Simulation summary

At the r2SCAN+rVV10 level, ZnBaSb₂ [I4/mmm] shows a ΔEf of -0.75 eV atom⁻¹.
At the PBE0 level, Sc₄MgLi₂Ge₂Si₆O₂₄ [P-1] shows a ΔEf of -2.89 eV atom⁻¹.
At the r²SCAN level, Ga₂Fe₃Si₃ [P-1] (remark: the magnetic order is undecided) shows a site magnetic moment (max.) of 0.43 μB, a Js of 0.00 T and an energy change from FM to the most stable non-FM ordering of -1 meV per magnetic atom.
At the r²SCAN level, BiSr₂RbO₅ [Immm] shows a ΔEf of -2.11 eV atom⁻¹.
According to r²SCAN, a (211)-oriented surface of RhRu₃Si₄ [Im-3m] has a workfunction of 4.80 eV.
According to r²SCAN, a (10-11)-oriented surface of Bi₄SnAs₃ [R3m] has a surface formation energy of 0.21 J/m².
According to DD-RSH-CAM with spin-orbit coupling, Pb2TeI2 [R-3m] has a calculated band gap of 1.28 eV.
According to r2SCAN+U, Ni₃La₄O₈ [I4/mmm] has a ρ of 6.87 g/cm³ and an energy above the lowest-energy combination of other phases of 122 meV/atom.
According to r²SCAN, a (110)-oriented surface of IrOs₂Zr₆ [I4/mmm] has a workfunction of 3.81 eV.
At the Slack's formula on r2SCAN's elastic constants level, MgCu₇Ge₈O₂₄ [P2/m] shows a lattice thermal conductivity at 300 K from the Slack model of 1.1 W/(m·K).
According to Boltzmann transport with scattering in proportion to the density of states (r2SCAN's bands fitted to HSE06's, without spin-orbit coupling), BaKSb [F-43m] (temperature: 900, bands: hse06, doping: 19) has an n-type Seebeck coefficient S (10¹⁹ cm⁻³, 900 K, DOS-proportional scattering) of -291 uV/K and a thermoelectric power for 10¹⁹ holes/cm³ at 900 K in the DOS scattering model of 646 uV/K.
At the r2SCAN with the gap of HSE06, with independent particles level, Zn₄Ca₂SrON₄ [R3m] shows a k_film(193 nm) of 1.26 and a thin-film refractive index (n) at λ = 193 nm of 2.30.